Crystal, System, Method, Remark, "d33,f along the film normal [pm/V]"
Mg/Zr co-substituted wurtzite AlN with cation-site fractions of 16.7% Mg and 16.7% Zr, "film orientation (0001), -1% biaxial strain, single quasi-random Al32Mg8Zr8N48 supercell, mono-domain", r2SCAN+rVV10, this method missed its lab check, 8.02
In-substituted wurtzite AlN (33.3% cation-site substitution), "film orientation (0001), +3% biaxial strain, single quasi-random Al32In16N48 supercell, mono-domain", DFT-r2SCAN, the same calculation in r2SCAN+rVV10 missed its lab check, 6.87
Lu-substituted wurtzite AlN (33.3% cation-site substitution), "film orientation (0001), 0% biaxial strain, single quasi-random Al32Lu16N48 supercell, mono-domain", DFT-r2SCAN, the same calculation in r2SCAN+rVV10 missed its lab check, 9.12
Al-substituted polar orthorhombic Hf0.5Zr0.5O2 with Al on 6.25% of cation sites and 1.56% of the O sites vacant to compensate it, "biaxially strained (-2%) (001) film, one Hf15Zr15Al2O63 special quasi-random supercell, monodomain state, direction 1 the long axis and direction 3 the polar axis, with P measured from fluorite", r2SCAN+rVV10, not checked against measurements, -1.54